Within r²SCAN, AcNbO4 in P2/c is found to have a density of 7.20 g/cm³, an energy above competing phases of 23 meV/atom and a cohesive energy of 6.94 eV/atom.